First-principles data

## Ge1 Te1 (P63mc, no. 186)
rVV10 results
energy relative to the rocksalt structure: 131.0 meV/atom

## Ge1 S1 (F-43m, no. 216)
SCAN results
remark: doubtful: it includes the strain energy of another functional's geometry
energy relative to the rocksalt structure: 304.4 meV/atom